Calculated properties

r2SCAN on HSE06 geometries gives a Tc dopant on an Al site in wurtzite AlN (charge -1, spin 5/2, about C3v symmetry, nucleus: Al with 4 N at 1.84 to 1.91 Å, 3.12 Å from the atom with the most spin, mean of 6 alike) (remark: the isotropic part lacks core polarization) a ²⁷Al Fermi contact coupling A_iso of 3.63 MHz and a ²⁷Al anisotropic hyperfine constant b (A∥ = a + 2b) of 0.45 MHz.

RPBE//rev-vdW-DF2 predicts that the reaction Co(tmeda)Cl2* → Co(tmeda)Cl* + Cl* on Si-terminated CoSi2(111) precovered with 6.1 Co per nm² (1.49 nm² cell, tmeda: tetramethylethylenediamine) (remark: the saddle has no imaginary mode on a rigid slab; the clean surface was searched harder than the layer; the clean surface's value is doubtful; it binds differently on the clean surface) has a transition-state energy relative to that on the clean surface, both referenced to the gas phase of -0.22 eV.

DFT (PBEsol) gives the band of the O-H stretch of hydrogen-bonded OH bonded to Si (the 2nd highest in wavenumber of 3 such; one mode per cell) at the reacting site after the step O-H* + HfCl4 → O-HfCl3* + HCl on OH-functionalized 4H-SiC(0001) with one group per top-layer Si atom (in-plane cell area of 1.0 nm²) (remark: an idealized termination; the product may have lower forms) a d_avg of the bonds involved in the stretching mode of 0.993 Å.

DFT (PBEsol) gives layered hexagonal (held flat) GaN with Zn on 25% of the cation sites and Mo on 8.33% of the cation sites (stress-free, one quasi-random Ga32Zn12Mo4N48 cell) (remark: not checked against measurements) an a-axis lattice constant of 3.336 Å and a c of 4.746 Å.

optB88-vdW//rev-vdW-DF2 predicts that adsorbed Cl atom on δ-phase Ni2Si(100) (setting b < a < c) with Ni termination and a precoverage of 3.8 SiCl per nm² (in-plane cell area 1.05 nm²) (remark: the same calculation in rev-vdW-DF2 missed its lab check on clean surfaces) has an adsorption energy (negative values indicate binding) of -3.30 eV and an adsorption energy penalty vs. the clean surface (positive = weaker binding) of 0.20 eV.

r2SCAN+rVV10 with HSE06 band edges gives Ti on As's site in alpha-As2Te3 in C2/m (on the 4i site with 6 Te neighbours at a mean 2.87 Å) (remark: spin-orbit coupling matters here, and is left out; less sure for a partly filled d or f shell; this method missed its lab check) an ε(0/+) − Ev of 0.60 eV and an Ec − ε(0/+) of 0.16 eV.

binary-encounter-Bethe (BEB) theory on G0W0 levels//ωB97X-D3(BJ) predicts that gaseous PtCp(OH) (name: (cyclopentadienyl)(hydroxo)platinum) (remark: not checked against measurements) has a ⟨σ_ion v⟩ for Maxwellian electrons at kT_e = 2 eV of 9.8e-16 m³/s, a ⟨σ_ion v⟩ for Maxwellian electrons at kT_e = 3 eV of 6.4e-15 m³/s, a ⟨σ_ion v⟩ for Maxwellian electrons at kT_e = 5 eV of 3.5e-14 m³/s and a ⟨σ_ion v⟩ for Maxwellian electrons at kT_e = 10 eV of 1.6e-13 m³/s.

binary-encounter-Bethe (BEB) theory on G0W0 levels//ωB97X-D3(BJ) predicts that gaseous BMe(NEt2) (name: (diethylamido)(methyl)boron) (remark: not checked against measurements) has an electron energy at the ionization cross section maximum of 72 eV.

RPBE ΔSCF on r2SCAN+rVV10 geometries gives a C atom (in C8H21N2Si; bonded to N and 3 C; one of 2 alike) of reacted SiH2(NHtBu)2 (split into C8H21N2Si (on O) and H (on Mo)) on O-covered Mo(110) (0.50 ML, threefold sites, 2×1) (adsorbate coverage of 0.55 per nm²) (remark: not checked against measurements; other products may be lower) a core-level C 1s binding-energy shift (relative to C bonded to N and 3 C in gaseous SiH2(NHtBu)2, after adding the adsorbate-free surface's work function) of -0.03 eV.

DFT (r2SCAN) gives a free-standing 1.19 nm thick (111) film of Ag in Fm-3m (5 atomic layers, with 6.9 N atoms/nm² adsorbed in an ordered layer on the top face, 300 K, current along [10-1]) (remark: not checked against measurements; magnetic here, unlike the bulk, perhaps spuriously; functionals differ widely on its moments; the adsorbed layer is unstable against desorbing as molecules) a width-normalized ballistic conductance at ΔEF = -0.2 eV of 7.99 G₀/nm, a width-normalized ballistic conductance at ΔEF = -0.1 eV of 7.85 G₀/nm, a width-normalized ballistic conductance at ΔEF = +0.1 eV of 8.84 G₀/nm and a width-normalized ballistic conductance at ΔEF = +0.2 eV of 8.84 G₀/nm.

hybrid DFT (HSE06) gives interstitial oxygen near the interface between amorphous HfO2 and the underlying amorphous In3GaZn2O8 (0.5 Å into the amorphous In3GaZn2O8 from interface 2, bonded to 1 Hf + 1 O + 2 Zn at charge 0, bonded to 2 Hf + 1 Zn at charge -2, Fermi level at the VBM of amorphous In3GaZn2O8, against O2 molecules) (remark: one site in one model; includes a wider rearrangement of the stack; the defect moves or rebonds away from this site; not checked against measurements) a ΔEf, charge state -1 of 3.10 eV and a ΔEf, charge state -2 of 4.15 eV.

optB88-vdW//rev-vdW-DF2 predicts that N2H4 adsorbed on the Ir(211) surface with 1.6 preadsorbed acetylacetonate ligands per nm² (1.82 nm² cell, acac: acetylacetonate) (remark: the same calculation in rev-vdW-DF2 missed its lab check on clean surfaces; the layer rearranges into a higher form than its reference, and a lower one may exist; the layer has a lower arrangement that the search missed; the search may have missed a lower arrangement of the layer; the clean surface's cell may differ in width) has an adsorption energy penalty vs. the clean surface (positive = weaker binding) of -0.12 eV.

TASK gives an As vacancy near the interface of HfO2 on GaAs(110) (0.9 Å into the GaAs from interface 1, the upper (110) face of GaAs against HfO2, at a site bonded to 3 Ga + 1 Hf) (remark: one site in one model; includes a wider rearrangement of the stack; the defect moves or rebonds away from this site; not converged with the cell's size; the same calculation in HSE06 missed its lab check) an effective correlation energy U for defect charge q = -1 of 0.51 eV and an effective correlation energy U for defect charge q = -2 of -0.27 eV.

DFT (r2SCAN) gives an O atom (bonded to 4 In; 3.07 Å from the defect) at an O vacancy (charge 0; the missing O was bonded to 3 In and 1 Ga; nearest metals In at 1.5 Å, In at 2.4 Å, Ga at 2.5 Å, In at 2.6 Å and In at 2.8 Å) in amorphous In-Ga oxide (In:Ga = 3:1) (remark: such values missed their lab check; a learned potential made the glass; it may ionize in a larger cell; includes a lasting rearrangement of the glass) a ¹⁷O quadrupolar coupling constant C_Q of 2.74 MHz and a ηQ of 0.52.

HSE06+D3(BJ) gives an extra oxygen atom in an interstitial position near the boundary between Al2O3 (amorphous) and MoS2 (monolayer) (5.5 Å from interface 1 in a-Al2O3, coordinated by 2 Al and 1 O in the +1 charge state and by 3 Al in the -2 charge state) (remark: one site in one model) a M_tot (spin) for charge state 0 of 0.00 μ_B, an O–O bond length, the shortest bond of the O atom, in charge state 0 of 1.425 Å and an intrinsic atomic orbital (IAO) partial charge of O in charge state 0 of -0.42 e.

BEEF-vdW on rev-vdW-DF2 geometries gives an ordered monolayer of the phosphonic acid C4H11O3P (R-PO(OH)2 → RPO3H* + ½ H2, R = butyl) on clean (001) surface of tetragonal, β-Mo2N-structured W2N (molecules packed at 3.64 per nm², 2 to a cell) (remark: this kind of calculation missed its lab check; such changes were mostly too negative) a work function difference (coated minus uncoated) of -1.91 eV.